Computed values

BaHf3O8Sr (Cm) by MACE-MPA-0 (machine-learned potential) -> bulk modulus 104 GPa
BaCaSe4Sr2 (Cmmm), ε_biax = +1.5% in the (010) plane, all other strains zero by DFT-HSE06 -> calculated smallest direct gap 2.978 eV